DFT-PBE predicts that the (110) surface of B19 MoIr [Pmma] (5.9 Å film) has a density of states within about 0.2 eV of the Fermi energy of 1.048 states/eV per atom.
DFT-PBEsol predicts that the (100) surface of PtPdGe2 [Pmn21] (7.3 Å film) has a density of states within about 0.2 eV of the Fermi energy of 0.430 states/eV per atom.
DFT-PBE predicts that hcp Pd (0001) [P6<sub>3</sub>/mmc] (9.1 Å thick film) has a density of states within about 0.2 eV of the Fermi energy of 2.336 states/eV per atom.
DFT-r2SCAN predicts that a film with its surfaces parallel to the (0001) planes of Ni (around 12 angstroms thick, outermost nickel swapped out for copper) has a density of states within about 0.2 eV of the Fermi energy of 0.998 states/eV per atom, a degree of spin polarisation around E<sub>F</sub> of -69.29 % and a largest atomic spin magnetic moment of 0.723 μB.
DFT-PBE predicts that Pb<sub>4</sub>C<sub>3</sub>Ge [P3m1] has a density of states within about 0.2 eV of the Fermi energy of 0.292 states/eV per atom.
DFT-PBEsol gives CoAg (10-10) [R-3m] (5.4 Å thick film) a density of states within about 0.2 eV of the Fermi energy of 1.194 states/eV per atom, a degree of spin polarisation around E<sub>F</sub> of -73.24 % and a largest atomic spin magnetic moment of 1.807 μB.
DFT-PBE gives θ-TaN (11-20) (7.4 Å thick film) a density of states within about 0.2 eV of the Fermi energy of 0.551 states/eV per atom.
DFT-r2SCAN gives the (010) surface of Ca2CuO3 [Immm] (3.8 Å film) a density of states within about 0.2 eV of the Fermi energy of 0.580 states/eV per atom.
DFT-PBE gives the (101) surface of Ni2B [I4/mcm] (6.5 Å film) a density of states within about 0.2 eV of the Fermi energy of 0.676 states/eV per atom.
DFT-PBEsol predicts that Zintl phase NaTl (001) (9.3 Å thick film) (remark: doubtful) has a density of states within about 0.2 eV of the Fermi energy of 0.585 states/eV per atom.
DFT-PBE predicts that RbNiFeAs<sub>2</sub> [I-4m2] has a density of states within about 0.2 eV of the Fermi energy of 0.511 states/eV per atom.
DFT-PBE predicts that the (110) surface of SrPdPtAs2 [P4/nmm] (8.9 Å film) has a density of states within about 0.2 eV of the Fermi energy of 0.446 states/eV per atom.
WC predicts that TaW<sub>2</sub>Mo (001) [C2/c] (9.0 Å thick film) has a density of states within about 0.2 eV of the Fermi energy of 0.672 states/eV per atom.
DFT (LDA) gives TaNbB2 [Amm2] a density of states within about 0.2 eV of the Fermi energy of 0.221 states/eV per atom and an average electron speed at the Fermi level of 6.119 10⁵ m/s.
DFT-PBEsol predicts that fcc Mg (001) (6.8 Å thick film) has a density of states within about 0.2 eV of the Fermi energy of 0.628 states/eV per atom.
DFT (LDA) predicts that an atomically thin sheet of V<sub>2</sub>CO<sub>2</sub> [I-4m2] (2L) has a density of states within about 0.2 eV of the Fermi energy of 0.785 states/eV per atom, a degree of spin polarisation around E<sub>F</sub> of 43.64 % and a largest atomic spin magnetic moment of 0.455 μB.